Crystal; Symmetry; Case; Theory; Remark; Result
amorphous SiO2 film surface with an areal OH density of 4.1/nm²; -; "reaction O-[C4H12NSi]* + Ta(NMe2)5 → O-Ta(NMe2)4* + [C4H12NSi]NMe2 (Ta(NMe2)5 = pentakis(dimethylamido)tantalum) at a full inhibitor layer of bis(dimethylamino)dimethylsilane (bound by SiMe2(NMe2)2 + H* → SiC4H12N* + C2H7N; 2.1 per nm²), 1.45 nm² of surface per supercell"; r2SCAN+rVV10; "an unconfirmed saddle; one patch of a glass that a learned potential made; the slab has a lower form"; "q_Bader of the reacting O atom at the transition state -1.66 e; q_Bader of the reacting Si atom at the transition state 2.94 e; q_Bader of the reacting Ta atom at the transition state 2.64 e; q_Bader of the reacting N atom at the transition state -1.20 e"
aqueous-phase scission of the silicon–oxygen bond in Si(OSiH3)F2-OSiH3 (a molecular model for SiO2) by HF; -; associative attack at 1 molar etchant, with 6 more water molecules included explicitly; ωB97M-V/SMD//B3LYP-D4; this method missed its lab check; "electronic energy of INT3 (adduct) relative to the separated reactants -61.0 kJ/mol; TS4 electronic energy relative to infinitely separated reactants (Si-O bond scission) -36.6 kJ/mol; electronic energy of the product complex relative to the isolated reactants -59.7 kJ/mol"
amorphous InGaZnO4 of low density (5.53 g/cm³); -; "O atom (bonded to 3 Ga; 2.50 Å from the defect) at an O vacancy holding one H (charge +1; as H on metal; the missing O was bonded to 3 Ga and 1 Zn; nearest metals Ga at 2.1 Å, Zn at 2.2 Å, Ga at 2.4 Å, Ga at 2.5 Å and Ga at 3.1 Å)"; LAK on r2SCAN geometries; "such values missed their lab check; a learned potential made the glass; the structure isn't a minimum in HSE06"; C_Q(¹⁷O) 5.12 MHz
the reaction Ru(Me-amd)2(CO)2* → Ru(Me-amd)2(CO)* + CO* on Ru/Si-terminated CsCl-type RuSi(110); -; Me-amd: N,N'-dimethylacetamidinate; r2SCAN+rVV10//rev-vdW-DF2; this method puts whole depositions too far uphill; reaction energy with each species adsorbed separately -3.04 eV
Ni1 Si1; Pnma, No. 62; Cl_i diffusion, at the energy minimum Cl displaces one Si atom and sits on its lattice site; PBEsol on rescaled r2SCAN geometries; "not checked against measurements; the small cell strains the interstitial, raising its energy; the small cell strains the saddle, raising its energy; an unconverged hop may be higher; a lower path may have been missed; reaching this path from the most stable site may cost more"; "activation energy for migration in the (001) plane neglecting zero-point energy 1.44 eV; ZPE-corrected (001) in-plane migration barrier (ZPE from r2SCAN) 1.44 eV"
cubic AlP; -; F_P, q = 0, F displaced into an interstitial–vacancy-like geometry, n_def = 1 × 10²⁰ cm⁻³; r2SCAN + T-matrix and Boltzmann transport; this method missed its lab check; "mean phonon-defect scattering rate at 1 THz (force-constant perturbation only) 0.31 ns⁻¹; mean phonon-defect scattering rate at 1.5 THz (force-constant perturbation only) 2.1 ns⁻¹; mean phonon-defect scattering rate at 2 THz (force-constant perturbation only) 12 ns⁻¹; mean phonon-defect scattering rate at 3 THz (force-constant perturbation only) 160 ns⁻¹; mean phonon-defect scattering rate at 4 THz (force-constant perturbation only) 99 ns⁻¹; mean phonon-defect scattering rate at 6 THz (force-constant perturbation only) 120 ns⁻¹"
the gas-phase dissociative electron attachment e⁻ + AlMe(OMe) → Al(OMe) + CH3⁻; -; -; B2GP-PLYP-D3(BJ)//ωB97X-D3(BJ); not checked against measurements; Eth (thermochemical, 0 K) 1.40 eV
OH on Mo(110) with 10.7 preadsorbed O atoms per nm²; -; slab area 1.12 × 10⁻¹⁴ cm² per cell; optB88-vdW//rev-vdW-DF2; "the same calculation in rev-vdW-DF2 missed its lab check on clean surfaces; the layer has a lower arrangement that the search missed"; "formation energy (reference species: H2O(g), H2(g)) -1.33 eV; change in adsorption energy relative to the clean surface (positive = weaker binding) 0.14 eV"
Si(100)-(2×1) with one Cl on each dimer atom and adsorbed MoO2Cl2; -; molecular adsorption, coverage 0.85 nm⁻²; r2SCAN+rVV10; "not checked against measurements; at best metastable, as a reacted form is lower in r2SCAN+rVV10"; electronic adsorption energy ΔE_ads, exothermic negative -0.31 eV
bare monoclinic HfO2(-111); -; etch step SF6(g) → 3 F (each on 1 Hf) + SF3 (near the surface, with no covalent bond to it), where the SF3 is held as a cation (SF6 breaking its S-F bond), 1.31 nm² cell; RPBE//r2SCAN+rVV10; not checked against measurements; reactant adsorption energy before reaction (negative means binding) 0.32 eV
In2O3 (amorphous); -; O atom (bonded to 4 In at 2.09 to 2.28 Å), pristine structure from quench run 4; r2SCAN meta-GGA; "such values missed their lab check; a learned potential made the glass"; "C_Q(¹⁷O) -0.55 MHz; electric field gradient asymmetry parameter 0.46"
the gas-phase dissociative electron attachment e⁻ + c-C5H10 → C5H9⁻ (SMILES [CH]1CCCC1) + H; -; parent molecule: cyclopentane; PBE0-D3(BJ)//ωB97X-D3(BJ); not checked against measurements; Eth (thermochemical, 0 K) 4.20 eV
bare (100) face of TiN; -; "reaction SiMe3(OMe) → C4H11OSi* + H* (by C-H scission, with the H going to the surface's N; SiMe3(OMe) = methoxytrimethylsilane), 1.16 nm² of surface per supercell"; rev-vdW-DF2//r2SCAN+rVV10; not checked against measurements; energy change of reaction from isolated reactants to adsorbed products -0.01 eV
c-CH(CH2CH3)CH2CH2CH2CH2CH2/Ru(10-11); -; -; optB88-vdW//rev-vdW-DF2; the same calculation in rev-vdW-DF2 missed its lab check; "adsorbate binding energy (negative = attractive) -1.11 eV; formation energy (reference species: CH4(g), H2(g)) 3.90 eV"
Al3 Ti1; I4/mmm, No. 139; Sn_Ti; PBEsol on r2SCAN geometries; not checked against measurements; solution energy of Sn relative to bulk Sn and bulk Ti 3.04 eV
gaseous Ta(OMe); -; name: methoxotantalum; PBE0-D3(BJ)//ωB97X-D3(BJ); the singlet is spin-contaminated, so the true gap is probably about twice this; ΔE(triplet → singlet) excluding zero-point energy 0.32 eV
a-Si3N4 slab terminated by NH2 (4.3 nm⁻²) and NH (4.3 nm⁻²); -; "reaction N-H* + HfCl4 → N-HfCl3* + HCl at a full inhibitor layer of benzotriazole (bound by benzotriazole + NH2* → C6H4N3* + NH3; 3.4 per nm²), less one molecule per cell,, supercell area 1.16 nm², p_gas = 10 Pa"; transition-state theory on r2SCAN+rVV10; "not checked against measurements; from a constrained structure, not a true saddle; its edge-sharing tetrahedra may be unusually reactive; one patch of a glass that a learned potential made; the slab has a lower form; with estimated vibrations"; "log10 of the pre-exponential factor for the reaction from the adsorbed state in s⁻¹ at 250 °C 13.1; log10 of the forward rate constant from the adsorbed state (s⁻¹) at 250 °C 1.5"
gas-phase dissociative electron attachment e⁻ + n-C3F7OCH3 → CF3CF2CF2OCH2⁻ + H; -; parent molecule: heptafluoropropyl methyl ether; ωB97M-V//ωB97X-D3(BJ); not checked against measurements; Eth (thermochemical, 0 K) 3.15 eV
Hf at the Σ5 (310)[001] symmetric tilt grain boundary in fcc Cu; -; one solute atom per 0.81 nm²; RPBE; the same calculation in r2SCAN missed its lab check; E_seg,min (from a bulk Cu substitutional site, negative if bound) -1.25 eV
12.5 cat.% La + 6.25 cat.% Ge co-doped tetragonal HfO2 (P42/nmc) with compensating O vacancies on 3.12% of O sites; -; cell and ions relaxed to zero stress, single Hf26La4Ge2O62 SQS cell; HSE06 hybrid DFT; "not checked against measurements; the tetragonal cell is distorted, and is tetragonal only on average"; one third of the trace of the optical dielectric tensor 4.32
Te-I; -; Cl_i, μi = μi(pure element) for every species; rev-vdW-DF2 with HSE06 band edges; "an unsure finite-size correction; a lower state may be missing; not converged with the cell's size; not checked against measurements"; "midgap formation energy 0.36 eV; preferred defect charge q with the electron chemical potential at mid-gap 1 e"
CH3 adsorbed on Si-terminated tetragonal WSi2(112); -; slab area 1.24 × 10⁻¹⁴ cm² per cell; rev-vdW-DF2; "the surface itself rearranges; at best metastable in rev-vdW-DF2; a forced packing, past saturation"; "work function at an adsorbate density of 12.9 nm⁻² 3.57 eV; average Bader charge per adsorbate at a coverage of 12.9 nm⁻² -0.65 e; work function at an adsorbate density of 13.7 nm⁻² 3.37 eV; average Bader charge per adsorbate at a coverage of 13.7 nm⁻² -0.66 e"
polar orthorhombic (Pca21) Hf0.5Zr0.5O2 with Te on 6.25% of the cation sites; -; stress-free, one quasi-random Hf15Zr15Te2O64 cell, uniform polarization reversal with oxygen crossing the cation planes, through Pbcm; r2SCAN+rVV10; -; "cell volume per cation at the saddle point 33.22 Å³; calculated VBM–CBM gap (at the transition state) 3.72 eV"
4H-SiC; P6_3mc, No. 186; Rh_C, site 2a, first shell 4 × Si at 1.89 Å on average, μi = μi(elemental); HSE06 hybrid DFT; "a hybrid suits this metal reservoir poorly; not checked against measurements"; "midgap formation energy 3.23 eV; preferred defect charge q with the electron chemical potential at mid-gap 1 e; energy of formation for net charge +1 with the electron chemical potential at the VBM 1.66 eV; energy of formation for net charge 0 with the electron chemical potential at the VBM 4.12 eV; energy of formation for net charge -1 with the electron chemical potential at the VBM 6.71 eV"